Calculated properties

the reaction MoI* → Mo* + I* on Mo(111) was studied in rev-vdW-DF2, where its Mo-I distance in the transition state (breaking bond) equals 4.20 Å, its magnitude of the transition state's imaginary frequency (rigid slab) equals 32 cm-1, its net Bader charge on the adsorbate in the transition state equals -0.58 e and its zero-point correction to the forward barrier equals 0.00 eV.
the splitting of surface-bound MoI2 into surface-bound MoI and one iodine adatom on the (001) face of beta-Mo2N terminated by molybdenum and nitrogen was studied in rev-vdW-DF2, where its Mo-I distance in the transition state (breaking bond) equals 3.19 Å, its magnitude of the transition state's imaginary frequency (rigid slab) equals 18 cm-1, its net Bader charge on the adsorbate in the transition state equals -0.42 e and its zero-point correction to the forward barrier equals -0.01 eV.